First-principles data

triclinic Pb₂AuPdY₄ [P-1], 2/2 SL by PET-OMAD-S (machine-learned potential) => incompressibility 69 GPa
monoclinic TlLiBr₄ [C2/m] by LDA => formation enthalpy -1.20 eV per atom
Sc3Ru2Fe [Cmmm] by PBEsol => magnetization M 0.27 μB per atom
rhombohedral tantalum(IV) selenide [R-3m] by r²SCAN-L => electronic DOS in a window of about ±0.4 eV centered on the Fermi energy 0.492 states/eV per atom
AlGaSSe2 [Pmm2], 2 + 2 superlattice by RS-DDH => median of the energy distribution of optical transitions 7.327 eV
B4 magnesia by HSE06 => calculated electronic band gap 5.17 eV [experimental value: MgO (NaCl type, Fm-3m): band gap 8.0 eV]
HfRuGe [Pnma] by PBEsol => cell volume per atom 16.1 Å3/atom
MnFeCo6Ga4 [Cmmm], 2 + 2 superlattice by PBEsol => electronic DOS in a window of about ±0.4 eV centered on the Fermi energy 0.639 states/eV per atom, spin polarisation in the vicinity of the Fermi level 19.48 %, largest single-site spin moment (m_max) 2.807 Bohr magnetons